First-principles data

α-cristobalite SiO2(101) with 4.9 single silanols per nm², band of the Si-O stretch of OH bonded to Si (mixed with the bend of OH bonded to Si; motion of the slab's own bonds; the higher in wavenumber of 2 such; 4 modes per cell) at the reacting site after the step O-H* + Si(nPr)(OMe)3 → O-Si(nPr)(OMe)2* + MeOH, 1.6 nm² cell / r2SCAN+rVV10 (remark: the product may have lower forms) / average length of the stretching bonds 1.619 Å / Cartesian interatomic force constant along the bond 27.8 eV/Å² / relative contribution of the named vibration to the band 54 %
gaseous CoCp(CO)(PH3), name: carbonyl(cyclopentadienyl)(phosphine)cobalt / binary-encounter-Bethe (BEB) theory on G0W0 levels//ωB97X-D3(BJ) (remark: not checked against measurements) / total electron-impact ionization cross section at 50 eV 22.6 Å² / total electron-impact ionization cross section at 70 eV 24.2 Å² / total electron-impact ionization cross section at 100 eV 24.1 Å² / total electron-impact ionization cross section at 200 eV 20.0 Å² / total electron-impact ionization cross section at 500 eV 12.3 Å² / total electron-impact ionization cross section at 1000 eV 7.62 Å²
antimony grain-boundary diffusion along the CSL Σ5 (210)[001] symmetric tilt boundary in face-centred cubic rhodium / r2SCAN meta-GGA (remark: this method missed its lab check) / Q along [001] (formation + migration) 1.98 eV / Q along [1-20] (formation + migration) 2.58 eV / activation energy in the easiest direction minus the bulk value -1.38 eV / effective boundary activation energy with segregation, Qgb + E_seg, minus the bulk activation energy (lowest-Q direction) -2.13 eV
tetragonal (P42/nmc) HfO2 with Sr on 6.25% of the cation sites and Ta on 12.5% of the cation sites, stress-free, one quasi-random Hf26Ta4Sr2O64 cell / r2SCAN+rVV10 (remark: the tetragonal cell is distorted, and is tetragonal only on average) / effective number of nearest neighbors of O 3.3 / average first-shell bond length of O 2.127 Å
HNMe2 adsorbed on bare Si(111), with adatoms and rest atoms (2×2), adsorbed without dissociation, 0.65/nm² / ωB97M-V//r2SCAN+rVV10 (remark: the same calculation in r2SCAN+rVV10 missed its lab check) / ΔE_ads (negative means binding) -1.55 eV
isolated slab with 6 metal-atom layers built from bulk ferroelectric Pca21 ZrO2 in the (001) orientation, polarization along c, 1×2 surface cell, positive and negative polar surfaces bearing 2 OH⁻ and 2 H⁺ respectively, Be-doped (1 on Zr sites, with 1 O vacancy, per 53 Å² cell), dopants in the surface cation layer on the negative side / one-shot HSE06 on r2SCAN+rVV10 orbitals and geometries (remark: not checked against measurements; sensitive to the arrangement of H; the k-mesh can miss a band edge) / ionization energy at the positive polar face 7.46 eV / IP on the negative side of the polarization 6.88 eV / Eea (positively polarised face) 2.22 eV / electron affinity of the negative polar surface 1.64 eV / calculated energy gap (counting any surface states) 5.2 eV
h-BN in P63/mmc, C on N's site next to C on N's site, at the measured lattice, charge -1, spin 1/2, about C2v symmetry, nucleus: N with 3 B at 1.43 to 1.46 Å, 2.53 Å from the atom with the most spin, mean of 2 alike / HSE06 hybrid DFT / ¹⁴N Fermi contact hyperfine constant 0.73 MHz / ¹⁴N anisotropic hyperfine constant b (A∥ = a + 2b) 1.13 MHz / e²Qq/h (¹⁴N) -0.42 MHz / EFG asymmetry parameter η 0.29 / Voronoi spin population of the atom 0.021 electrons / l = 1 component of the spin population in the atom's PAW sphere 0.015 electrons
polar orthorhombic HfO2 in Pca2_1, no. 29, W_Hf center, charge -1, spin 3/2, about C1 symmetry, nucleus: W with 6 O at 2.07 to 2.23 Å, part of the defect and with the most spin / DD-PBE0 on HSE06 geometries (remark: transition-metal guests' couplings missed their lab check; the electron may be partly the host's own; the orbital term is left out, and may be large; the isotropic part lacks core polarization) / b(¹⁸³W) (hyperfine tensor with A∥ = a + 2b) -3.01 MHz
monoclinic ZrO2 in P21/c, interstitial O, charge -2, C1 symmetry / PBEsol at r2SCAN's lattice / ⟨d(O–Zr)⟩ (defect O, 2 neighbors, 72-site cell, 1 k-point) 2.117 Å
wurtzite GaN in P63mc, Sc on Ga's site next to a vacancy of Ga, charge 0, spin 3/2, about Cs symmetry, nucleus: Ga with 4 N at 1.92 to 1.94 Å, 3.9 Å from the atom with the most spin, mean of 2 alike / HSE06 hybrid DFT / CQ(⁶⁹Ga) 12.1 MHz / EFG asymmetry parameter η 0.27 / Voronoi spin population of the atom -0.005 electrons / s-projected spin magnetization within the atom's PAW sphere -0.005 electrons / l = 1 component of the spin population in the atom's PAW sphere -0.010 electrons / d contribution to the site's PAW-sphere spin magnetisation 0.008 electrons
clean InP(110) surface, intact adsorbed SiMe2(NMe2)2, θ = 0.68 nm⁻² / r2SCAN on r2SCAN+rVV10 geometries / ΔE_vac relative to the adsorbate-free surface -0.88 eV
ordered Hf0.5Zr0.5O2 in Pc, no. 7, Ti_Hf-H_i associate, polar orthorhombic phase, Hf and Zr in alternate (001) planes, charge -2, spin 1/2, about C1 symmetry, nucleus: Hf with 1 H at 1.98 Å and 7 O at 2.06 to 2.49 Å, 3.61 Å from the atom with the most spin / PBEsol on HSE06 geometries / Voronoi spin population of the atom 0.003 electrons
bare β-Si3N4(0001), reaction ZrCp(NMe2)3 → Zr(C5H5)(NMe2)2* + NMe2* (dissociative adsorption), in-plane supercell area of 1.50 nm² / r2SCAN+rVV10 (remark: not checked against measurements) / E(pre-reaction complex) − E(surface) − E(gas-phase reactant) -6.61 eV / reaction energy relative to the separated reactants -5.76 eV
amorphous Ga-Zn oxide (Ga:Zn = 1:2), O atom (bonded to 2 Ga and 1 Zn; 3.28 Å from the defect) at an O vacancy (charge +2; the missing O was bonded to 1 Ga and 3 Zn; nearest metals Zn at 2.3 Å, Zn at 2.4 Å, Zn at 2.7 Å, Ga at 3.0 Å and Ga at 3.5 Å) / r2SCAN meta-GGA (remark: not checked against measurements; a learned potential made the glass; without the cell's charged background, about 0.2 eV higher per unit of positive charge; with the core hole its sign may differ) / initial-state O 1s core-level binding energy shift relative to the O average in the defect-free film -0.10 eV / ΔEB(O 1s, initial state) with respect to the same site in the defect-free cell -0.02 eV
the reaction Co(CH2CHCH2)(CO)3* → Co(CH2CHCH2)(CO)2* + CO* on Co/Si-terminated CoSi(100) precovered with 5.1 I per nm², 1.56 nm² cell / optB88-vdW//rev-vdW-DF2 (remark: the same calculation in rev-vdW-DF2 missed its lab check on clean surfaces' barriers) / activation energy (Ea) relative to the adsorbed reactant state 1.72 eV / transition-state energy relative to the gas-phase reactant 1.18 eV
N2OSi2 in Cmc2_1, no. 36, Al_Si-P_Si associate, +1 charge state, S = 1/2, symmetry close to C1 / DD-PBE0 on HSE06 geometries / combined contribution of all aluminum atoms to the net spin magnetisation 0.00 electrons / combined contribution of all nitrogen atoms to the net spin magnetisation 0.95 electrons / combined contribution of all oxygen atoms to the net spin magnetisation 0.06 electrons / combined contribution of all phosphorus atoms to the net spin magnetisation 0.00 electrons / combined contribution of all silicon atoms to the net spin magnetisation 0.00 electrons
ordered AlSb0.75As0.25 in P-43m, no. 215, B_As center, atomically ordered alloy, each species in equilibrium with its pure elemental phase / HSE06 hybrid DFT (remark: not converged with the cell's size; not checked against measurements) / defect formation energy at the valence band maximum (q = 0) 3.83 eV
rutile O2Sn in P4_2/mnm, no. 136, interstitial N diffusion, path: the lowest for long-range travel along one line, charge +1 / HSE06 hybrid DFT (remark: a change of spin could lower the barrier; a rival form or path lies close; the supercell may bias an open shell's anisotropy; not checked against measurements) / minimum eigenvalue of ΔPij = Pij(saddle) − ⟨Pij(ground state)⟩, averaged over orientations, P being the elastic dipole tensor (positive for expansion) -8.7 eV / second-largest eigenvalue of the migration dipole tensor P_sad − ⟨Pgs⟩, ground state averaged over its orientations, positive sign for dilation -7.6 eV / largest principal value of the saddle-point elastic dipole tensor relative to the orientationally averaged ground-state dipole tensor (positive for lattice expansion) 1.4 eV
wurtzite AlN in P6_3mc, no. 186, As_Al center, spin magnetic moments of 0 and 1 μB in charge states +2 and +1, respectively / DD-r2SCAN (remark: one charge is never the lowest (negative U)) / ΔQ (+2/+1) 1.80 amu^½ Å / peak atomic displacement for the +2/+1 charge-state pair 0.37 Å
an extra Ir atom in amorphous ZrSiO4, charge +1, Fermi level at mid-gap, mean over cells' lowest sites / HSE06 on r2SCAN geometries (remark: not checked against measurements; a learned potential made the glass) / incorporation energy relative to an isolated Ir atom -3.99 eV
gas-phase reaction cyclo[CH2CH2CHCHCHCHCHCH] → cyclo[CH2CHCHCHCHCHCHCH] + H / ωB97M(2)//PBE0-D3(BJ) / ΔrH(298 K) 246.0 kJ mol⁻¹
Zn-Si co-doped wurtzite GaN with 16.7% Zn and 16.7% Si on the cation sites, film orientation (0001), 0% biaxial strain, single quasi-random Ga32Zn8Si8N48 supercell, lowest unconstrained path located for switching 48 formula units / r2SCAN meta-GGA (remark: not checked against measurements) / polarisation switching barrier 108.9 meV per formula unit
tetragonal P42/nmc HfO2 with Y and W substituting 6.25% and 3.12% of the cations, respectively, zero stress, one Hf29Y2WO64 special quasirandom structure (SQS) / r2SCAN+rVV10 / volume/cation 33.39 Å^3
one Hf atom on free-standing monolayer 1T-TiS2 with one S vacancy in the upper face / HSE06+rVV10 on r2SCAN+rVV10 geometries (remark: the same calculation in r2SCAN+rVV10 missed its lab check; the atom pulls one of the sheet's from its place) / −ΔE_ads at the most stable site, relative to the free atom 6.41 eV / transition-state energy relative to the isolated atom, for passage through the sheet -5.33 eV / most favourable site energy, adatom on the perfect sheet taken as zero -0.24 eV / energy of the penetration transition state referenced to the adatom on the pristine sheet 0.84 eV
reaction AlH(CH3)2* → AlH(CH3)* + CH3* on Al-terminated θ-CuAl2(001) precovered with 2.2 Me-amd per nm², 1.83 nm² cell, Me-amd: N,N'-dimethylacetamidinate / rev-vdW-DF2 (remark: the layer has a lower arrangement that the search missed; the layer rearranges into a lower form than its reference) / aluminum-carbon distance in the activated complex (bond being broken) 2.79 Å / TS imaginary mode frequency with a frozen slab (absolute value) 68 cm-1 / zero-point vibrational energy correction to the forward reaction barrier -0.02 eV
the transition state of the gas-phase protolysis TiCpCl3 + CH3OH → Ti(CH3O)Cl3 + CpH, singlet path / ωB97X-D3(BJ) / bond-breaking Ti···C distance 2.45 Å / Ti-C Mayer bond order (breaking bond) 0.71 / bond-breaking H···O distance 1.23 Å / H-O Mayer bond order (breaking bond) 0.40 / length of the developing titanium–oxygen bond 1.90 Å / Mayer bond order of the forming Ti-O bond 0.71
polar o-phase (Pca21) Hf0.5Zr0.5O2(001) with CoSi2(110) top and bottom contacts shorted together, 8 cation layers thick, ordered alloy, fluorite-type CoSi2 strained to match the film, abrupt interfaces, single domain, polarization referenced to cubic fluorite / PBEsol with a finer k-mesh on r2SCAN+rVV10 geometries (remark: the same calculation in r2SCAN+rVV10 missed its lab check; includes any change in the interface's bonding) / change in the interfacial barrier EC − EF on ferroelectric switching (P away from minus toward the electrode) -0.41 eV
anatase TiO2:C (1 C_Ti per 16 f.u.), stress-free, space group P1, the ideal anatase cell's axes a ≤ b / PBEsol on r2SCAN+rVV10 geometries (remark: this method missed its lab check) / electronic contribution to the permittivity along a 6.51 / ion-clamped dielectric constant along b 6.18 / clamped-ion dielectric constant in the c direction 5.89
perovskite SrZrO3 supercell of 8 formula units with 1 Zr replaced by Sc and another 1 by Nb, most favorable arrangement found, cell and ions relaxed, space group P-1, referred to pseudo-cubic axes a ≤ b ≤ c / PBEsol on r2SCAN+rVV10 geometries (remark: not checked against measurements) / average niobium Born charge along a 6.86 e / mean Born charge of niobium in the b direction 7.18 e / Born effective charge along c averaged over all Nb ions 7.33 e / average scandium Born charge along a 4.71 e / mean Born charge of scandium in the b direction 4.59 e / Born effective charge along c averaged over all Sc ions 4.66 e
transition state of the gas-phase protolysis Si(CH3)3(N(CH3)2) + PH3 → CH3Si(CH3)2PH2 + HN(CH3)2, singlet reaction channel / ωB97X-D3(BJ) / bond-breaking Si···N distance 1.91 Å / Si-N Mayer bond order (breaking bond) 0.69 / bond-breaking H···P distance 2.22 Å / H-P Mayer bond order (breaking bond) 0.27 / length of the developing silicon–phosphorus bond 2.94 Å / Mayer bond order of the forming Si-P bond 0.43
the reaction CH3CCH* → CH3CC* + H* on Al/Ni-terminated NiAl(110) precovered with 5.3 Al(CH3) per nm², 0.94 nm² cell / rev-vdW-DF2 (remark: not checked against measurements) / ΔE of reaction with adsorbates at infinite separation 0.44 eV
Al(CH3) on the Al/Rh-terminated (110) surface of RhAl at an initial P coverage of 5.9 atoms nm⁻², in-plane cell area 1.01 nm² / rev-vdW-DF2 (remark: the surface itself rearranges) / minimum adsorbate–surface Al–P distance 2.43 Å / minimum adsorbate–surface Al–Rh distance 2.68 Å / shortest bond from adsorbate Al to surface Al 2.87 Å / length of the Al–C bond in the adsorbed state 1.97 Å / length of the C–H bond in the adsorbed state 1.10 Å